With r2SCAN, we obtain for Rh4HfSc3 (space group R-3m, No. 166) an Im ε_inter at ħω = 3 eV of 6.8 and an Im ε_inter at ħω = 5 eV of 14. With r2SCAN, we obtain for Sc2Ag2C (space group R-3m) a reflectance dip wavelength of 730 nm and a minimum reflectance of the dip of 47 %. Calculations on TcSc3Na4O8 (space group R-3m, No. 166) with r2SCAN yield an average electron effective mass of 6.00 m_e. With r2SCAN, we obtain for PaLa3Sr2N6 (space group C2/m, No. 12) an incompressibility of 112 GPa. With r2SCAN, we obtain for AuPd2Ca3 (space group Cmmm, No. 65) an E_f of -0.7 eV per atom. Calculations on CsUTaS6 (space group P312) with r2SCAN+rVV10 yield an average Bader volume of Cs of 39.3 Å^3, an average Bader volume of U of 17.3 Å^3, an average Bader volume of Ta of 11.9 Å^3 and an average Bader volume of S of 32.0 Å^3. Calculations on SnCoAs (space group P21/c, No. 14) with r2SCAN yield an average Bader volume of Co of 12.9 Å^3, an average Bader volume of Sn of 20.9 Å^3 and an average Bader volume of As of 19.8 Å^3. With r2SCAN shifted to the HSE06 gap, we obtain for calcium pyroarsenate (Ca2As2O7) (space group P-1, No. 2) a refractive index extrapolated to infinite wavelength of 1.75, an electronic part of the relative permittivity (ε_el) of 3.06, a n at 589 nm of 1.77, a birefringence in the long-wavelength limit of 0.030, a birefringence at a wavelength of 589 nm of 0.033 and an Abbe number of 54. With r2SCAN+rVV10, we obtain for C24H26N2O2Si2 (space group P-1, No. 2) a N 2p orbital occupancy per atom of 3.6, a nitrogen 2p band centre (filled states only, valence band top at zero) of -3.85 eV, a H 1s orbital occupancy per atom of 0.6, a hydrogen 1s band centre (filled states only, valence band top at zero) of -4.91 eV, a Si 3p orbital occupancy per atom of 1.6 and a silicon 3p band centre (filled states only, valence band top at zero) of -3.64 eV. Calculations on Ni4Sr3Sb4 (space group I-43m, No. 217) with r2SCAN yield an unscreened Drude plasma energy of 2.67 eV, a lowest volume plasmon energy E_p of 14.03 eV, an opaque-surface solar absorptance α_sol of 52 %, a T_lum (film thickness 10 nm) of 38 % and a mean imaginary dielectric constant ε₂ due to interband transitions at wavelengths of 800 to 2500 nm of 26. Calculations on Y3In (space group Pm-3m) with r2SCAN yield an average volume per atom of 29 Å^3/atom. With r2SCAN+rVV10, we obtain for Lu5KS8 (space group C2/m, No. 12) a minimum Lu–S interatomic distance of 2.60 angstrom and a minimum K–S interatomic distance of 3.45 angstrom. With r2SCAN, we obtain for LuBi3O6 (space group R-3) a Bi 6p orbital occupancy per atom of 1.4, a bismuth 6p band centre (filled states only, valence band top at zero) of -3.61 eV, an O 2p orbital occupancy per atom of 5.0 and an oxygen 2p band centre (filled states only, valence band top at zero) of -2.50 eV. With r2SCAN+rVV10 shifted to the HSE06 gap, we obtain for ZrK2As2S6 (space group P-3, No. 147) a refractive index perpendicular to the c axis at 589 nm of 3.00 and a RI at 589 nm (along c) of 2.38. With r2SCAN, we obtain for In5PtZr (space group P4/mmm, No. 123) a D(E_F) of 0.40 per eV per atom. With r2SCAN+U, we obtain for Cr4Ba3Na2F20 (space group P21/c, No. 14) an electron density-of-states effective mass of 16 m_e, a N_c at room temperature of 1.6e+21 cm⁻³, a spacing of the two lowest conduction bands in the spin channel of the CBM of 0.00 eV, a separation between E_c↑ and E_c↓ of 0.95 eV, a density-of-states mass m_d* for holes of 17 m_e and a hole effective density of states (Nv) at room temperature of 1.7e+21 cm⁻³. Calculations on PbKFr2F6 (space group Fm-3m, No. 225) with r2SCAN shifted to the HSE06 gap yield a direct-transition absorption coefficient α(589 nm) of 0.00 per μm and an ideal solar cell efficiency η (thickness L = 0.5 μm, direct absorption) of 4.0 %. Calculations on Np2UCs3Se6 (space group C2/m, No. 12) with r2SCAN+rVV10 shifted to the HSE06 gap yield a computed absorption onset relative to the band gap of 0.01 eV, a direct absorption edge (α = 10 μm⁻¹) of 1.44 eV, a direct-transition absorption coefficient α(589 nm) of 11 per μm and an ideal solar cell efficiency η (thickness L = 0.5 μm, direct absorption) of 31.1 %. Calculations on Zr2Np2O5Se2 (space group I4/mmm, No. 139) with r2SCAN yield a minimum Zr–O interatomic distance of 1.95 angstrom, a minimum Np–O interatomic distance of 2.57 angstrom and a minimum Np–Se interatomic distance of 3.02 angstrom. Calculations on NaLaSiS4 (space group P21) with r2SCAN shifted to the HSE06 gap yield a direct absorption edge (α = 1 μm⁻¹) of 3.82 eV, a computed absorption onset relative to the band gap of 0.10 eV, a direct absorption edge (α = 10 μm⁻¹) of 4.29 eV, a direct-transition absorption coefficient α(589 nm) of 0.00 per μm and an ideal solar cell efficiency η (thickness L = 0.5 μm, direct absorption) of 0.2 %. With r2SCAN, we obtain for Zr3NbRu2 (space group P4/mmm) an absolute value of the nuclear quadrupole coupling constant of ruthenium of 15.6 MHz and a highest-frequency Ru NQR line of 4.68 MHz. With r2SCAN, we obtain for Pb2YbSbO6 (space group C2/m) an average volume per atom of 14 Å^3/atom. Calculations on Cd3Cu2Br8 (space group C2/m, No. 12) with r2SCAN+rVV10 yield an average Bader volume of Cu of 15.1 Å^3, an average Bader volume of Cd of 16.9 Å^3 and an average Bader volume of Br of 33.2 Å^3. Calculations on RbC4N5 (space group P21/c) with r2SCAN yield a second-order elastic constant C46 of 0.6 GPa. Calculations on GaZn5Cu (space group C2/c, No. 15) with r2SCAN yield a main component V_zz of the EFG tensor at Cu of -2.19 ×10²¹ V/m², an asymmetry parameter of the electric field gradient at Cu of 0.31, an absolute value of the nuclear quadrupole coupling constant of copper of 11.6 MHz, a highest-frequency Cu NQR line of 5.91 MHz, a main component V_zz of the EFG tensor at Ga of 6.22 ×10²¹ V/m² and an asymmetry parameter of the electric field gradient at Ga of 0.50. Calculations on GaPtNi4 (space group Imma, No. 74) with r2SCAN yield a Ni 3d orbital occupancy per atom of 8.8, a DOS-weighted average of E − E_F over occupied Ni 3d states of -2.00 eV, a Pt 5d orbital occupancy per atom of 9.0, a DOS-weighted average of E − E_F over occupied Pt 5d states of -3.97 eV, a Ga 4s orbital occupancy per atom of 1.2 and a DOS-weighted average of E − E_F over occupied Ga 4s states of -7.51 eV. Calculations on lutetium titanate (Lu2Ti2O7) (space group C2/m, No. 12) with r2SCAN shifted to the HSE06 gap yield a direct absorption edge (α = 1 μm⁻¹) of 5.60 eV, a computed absorption onset relative to the band gap of 0.04 eV, a direct absorption edge (α = 10 μm⁻¹) of 5.70 eV, a direct-transition absorption coefficient α(589 nm) of 0.00 per μm and an ideal solar cell efficiency η (thickness L = 0.5 μm, direct absorption) of 0.0 %. With r2SCAN, we obtain for SnFe3Ti2 (space group P63/mmc, No. 194) a shear modulus of 64.3 GPa, a modulus of elasticity in tension of 165 GPa, a lateral contraction ratio ν of 0.28, a ρ of 7.09 g/cm³, a K of 123 GPa and a universal anisotropic index of 0.58. With r2SCAN+rVV10, we obtain for titanium tritelluride (TiTe3) (space group Cmcm, No. 63) a D(E_F) of 0.29 per eV per atom. Calculations on NaGd(SO4)2·H2O (space group P3221, No. 154) with r2SCAN yield a pressure coefficient of the band gap dE_g/dP of 89.7 meV/GPa, a computed derivative of the band gap with respect to ln V of -5.45 eV, a computed derivative of the smallest direct gap with respect to ln V of -5.59 eV, a volume scaling exponent of the magnetic moment of 0.00 and a K of 60.8 GPa. Calculations on Ag3Ca4Li (space group Pmm2, No. 25) with r2SCAN yield an average Bader volume of Li of 4.3 Å^3, an average Bader volume of Ca of 18.0 Å^3 and an average Bader volume of Ag of 46.3 Å^3. With r2SCAN, we obtain for RbGaBP2O9H (space group P21/c, No. 14) an absolute value of the nuclear quadrupole coupling constant of gallium of 10.8 MHz, a highest-frequency Ga NQR line of 5.52 MHz, a main component V_zz of the EFG tensor at H of 4.33 ×10²¹ V/m², an asymmetry parameter of the electric field gradient at H of 0.07, an absolute value of the nuclear quadrupole coupling constant of hydrogen of 0.299 MHz and a highest-frequency H NQR line of 0.229 MHz.